Mo2WS3Te3, sheet; PET-OMAD-S (machine-learned potential) (remark: doubtful: the cell and its end members may not have kept one structure); enthalpy of mixing from the two-dimensional end members WSTe and MoSTe of the same structure type -2.099 meV per atom